Computed values

We ran WC on cubic Ba2RuTaO6 in Fm-3m and found that its density of states within about 0.2 eV of the Fermi energy is 0.364 states/eV per atom, its spin polarisation near the Fermi level is -81.99 % and its largest local spin magnetic moment μ_spin is 0.689 μ_B.
When monoclinic AgGaTeSe in Pm is calculated with PBEsol+D3, the density of states within about 0.2 eV of the Fermi energy is 0.382 states/eV per atom.
We ran PBEsol on orthorhombic ZrPtGe2 in Pmc21 and found that its density of states within about 0.2 eV of the Fermi energy is 0.493 states/eV per atom.
We ran r2SCAN+rVV10 on rhombohedral GeGa2Se4 in R-3m and found that its density of states within about 0.2 eV of the Fermi energy is 0.166 states/eV per atom.
When PtCoGeSi in Pmn21 is calculated with PBEsol, the density of states within about 0.2 eV of the Fermi energy is 0.249 states/eV per atom.
When orthorhombic RuTaO4 in Cmmm (at 5 GPa) is calculated with PBEsol, the density of states within about 0.2 eV of the Fermi energy is 0.609 states/eV per atom and the largest local spin magnetic moment μ_spin is 0.000 μ_B.
We ran TPSS on cubic Hf3InN4 in Pm-3m and found that its density of states within about 0.2 eV of the Fermi energy is 0.279 states/eV per atom.
We ran PBE on vanadium dioxide(R) and found that its density of states within about 0.2 eV of the Fermi energy is 0.463 states/eV per atom, its spin polarisation near the Fermi level is 97.44 % and its largest local spin magnetic moment μ_spin is 1.178 μ_B.
We ran PBE on PbTi2HfS6 in P4/mmm (remark: doubtful) and found that its density of states within about 0.2 eV of the Fermi energy is 0.609 states/eV per atom.
When trigonal ZnNiTe2 in P-3m1 is calculated with r2SCAN, the density of states within about 0.2 eV of the Fermi energy is 0.586 states/eV per atom and the mean Fermi speed is 5.989 10⁵ m/s.
When tetragonal BaPtSi3 in I4mm (-1% uniaxial strain along [001]) is calculated with RPBE, the density of states within about 0.2 eV of the Fermi energy is 0.363 states/eV per atom, the E_strained − E_unstrained is 0.732 meV/atom and the uniaxial stress (+ tensile, − compressive) is -1.091 GPa.
We ran r2SCAN on orthorhombic WMn in Cmmm and found that its density of states within about 0.2 eV of the Fermi energy is 0.750 states/eV per atom, its mean Fermi speed is 4.910 10⁵ m/s, its spin polarisation near the Fermi level is 15.38 % and its largest local spin magnetic moment μ_spin is 2.104 μ_B.
When L10-ordered MnGa (+1% biaxial strain in the (001) plane) is calculated with PBEsol, the density of states within about 0.2 eV of the Fermi energy is 0.466 states/eV per atom, the mean Fermi speed is 5.158 10⁵ m/s, the spin polarisation near the Fermi level is -29.46 %, the largest local spin magnetic moment μ_spin is 2.372 μ_B, the E_strained − E_unstrained is 1.771 meV/atom and the mean in-plane stress (negative in compression) is 2.142 GPa.
When a sheet of Fe2PCl (+0.5% uniaxial strain along a shortest lattice vector) is calculated with LDA (VWN) (remark: doubtful: the cells may differ in a second way, such as a distortion that only some of them made, so their differences needn't come from the stated change), the density of states within about 0.2 eV of the Fermi energy is 0.767 states/eV per atom, the spin polarisation near the Fermi level is -14.19 % and the largest local spin magnetic moment μ_spin is 2.022 μ_B.
When tetragonal Fe2Co3Ag3 in P4mm (-0.75% uniaxial strain along [001]) is calculated with r2SCAN+rVV10, the density of states within about 0.2 eV of the Fermi energy is 0.627 states/eV per atom and the largest local spin magnetic moment μ_spin is 3.136 μ_B.
We ran PBEsol on orthorhombic ordered Nb0.25Ta0.75Si in Pmm2 and found that its density of states within about 0.2 eV of the Fermi energy is 0.374 states/eV per atom.
We ran PBE on a sheet of PbHfNP (-3% biaxial strain in its plane) and found that its density of states within about 0.2 eV of the Fermi energy is 0.493 states/eV per atom.
When rhombohedral Ni2As2S3Se3 in R3 (on the lattice of Ni2P2S3Se3) is calculated with optB88-vdW, the density of states within about 0.2 eV of the Fermi energy is 0.734 states/eV per atom.
We ran LDA on orthorhombic Co2PtNi in Cmmm and found that its density of states within about 0.2 eV of the Fermi energy is 1.136 states/eV per atom, its mean Fermi speed is 3.199 10⁵ m/s, its spin polarisation near the Fermi level is -66.95 % and its largest local spin magnetic moment μ_spin is 1.715 μ_B.
When IrAl3 in C2/m is calculated with LDA, the density of states within about 0.2 eV of the Fermi energy is 0.309 states/eV per atom.
We ran PBEsol on rhombohedral IrCu2In in R3m (at 2.5 GPa) and found that its density of states within about 0.2 eV of the Fermi energy is 0.488 states/eV per atom.
We ran PW91 on cubic PbNbO3 in Pm-3m and found that its density of states within about 0.2 eV of the Fermi energy is 0.408 states/eV per atom.
When B2 RuHf in Pm-3m is calculated with r2SCAN, the density of states within about 0.2 eV of the Fermi energy is 0.182 states/eV per atom, the mean Fermi speed is 7.856 10⁵ m/s, the Hill shear modulus is 109.5 GPa, the VRH-averaged elastic modulus E is 280.2 GPa, the elastic stiffness coefficient c12 is 110.6 GPa and the elastic stiffness coefficient c44 is 87.58 GPa.
When monoclinic ordered PtSi0.25Ge0.75 in Pm (+3% biaxial strain in the (100) plane, other dimensions held) is calculated with LDA+SOC, the density of states within about 0.2 eV of the Fermi energy is 0.321 states/eV per atom.
We ran PBE on a sheet of HfTeO2 and found that its density of states within about 0.2 eV of the Fermi energy is 0.218 states/eV per atom.
We ran LDA on AuCu3-type LaPb3 (-1% biaxial strain in the (001) plane) and found that its density of states within about 0.2 eV of the Fermi energy is 0.652 states/eV per atom, its E_strained − E_unstrained is 1.159 meV/atom and its mean in-plane stress (negative in compression) is -0.599 GPa.
We ran RPBE on tetragonal TiNbO4 in I-4m2 and found that its density of states within about 0.2 eV of the Fermi energy is 0.542 states/eV per atom, its spin polarisation near the Fermi level is 70.41 % and its largest local spin magnetic moment μ_spin is 0.398 μ_B.
When a sheet of Zr2TaNbS4Se4 is calculated with rSCAN (remark: doubtful), the density of states within about 0.2 eV of the Fermi energy is 0.467 states/eV per atom.
When CoPdCu in P-3m1 (-0.75% biaxial strain in the (0001) plane) is calculated with WC, the density of states within about 0.2 eV of the Fermi energy is 0.910 states/eV per atom, the spin polarisation near the Fermi level is -61.47 % and the largest local spin magnetic moment μ_spin is 1.727 μ_B.
We ran revPBE on SrYPt4C4 in F222 and found that its density of states within about 0.2 eV of the Fermi energy is 0.481 states/eV per atom.
When monoclinic Fe3CoB4 in Pm is calculated with r2SCAN, the density of states within about 0.2 eV of the Fermi energy is 0.591 states/eV per atom, the spin polarisation near the Fermi level is -38.50 % and the largest local spin magnetic moment μ_spin is 1.720 μ_B.
We ran rev-vdW-DF2 on hcp tin and found that its density of states within about 0.2 eV of the Fermi energy is 0.565 states/eV per atom.